Computed values

## PbSi15Ti48 (P-6m2, #187)
r²SCAN results
net spin moment: 0.00 μB/atom

## IrO (P42/mmc)
r²SCAN results
ΔH_f: -0.30 eV/atom

## TiTaN2 (P63/mmc), (10-10) surface
r²SCAN results
work function Φ: 3.64 eV

## Ga2Se5Si (C222_1, #20)
HSE06 results
calculated smallest direct gap: 1.89 eV